Computed values

Task: estimate the r²SCAN+rVV10 result for the etch step (*N)2(*NH)SiF + HF(g) → (*N)2SiF2···*NH2 (HF adding across the Si-N back bond (to *NH)) on F/NH-terminated a-Si3N4 (4.3 F/nm², 4.3 NH/nm²) (at the Si that starts bonded to F at 1.59, N at 1.69, N at 1.80 and N at 1.84 Å, 1.16 nm² cell) (remark: one patch of a glass that a learned potential made; one site of one small amorphous model; the surface is metastable, as it has a lower form).
Answer: Si-F distance at the transition state (a bond that the reaction forms) 2.05 Å, N-H distance at the transition state (a bond that the reaction forms) 1.26 Å, F-H distance at the transition state (a bond that the reaction breaks) 1.18 Å and lower bound on the transition state's imaginary frequency 959 cm-1